Simulation summary

rev-vdW-DF2 run on the reaction MoCl4* + B* → MoCl3* + BCl* on Mo(321) precovered with 16.2 B per nm², 1.11 nm² cell (remark: this method missed its lab check on clean surfaces' barriers; the search may have missed a lower arrangement of the layer; only an estimate, as no saddle converged) finished: E_TS(covered) − E_TS(clean), both relative to the gas phase = 1.75 eV
RPBE//rev-vdW-DF2 run on adsorbed cyclic CH(SiI₃)CHCHCHCH on the CoSi₂(110) surface exposing both Co and Si (remark: the same calculation in rev-vdW-DF2 missed its lab check) finished: energy of adsorption (negative = exothermic) = 0.07 eV, formation energy with HI(g), SiH₄(g), CH₄(g) and H₂(g) as reference species = 4.94 eV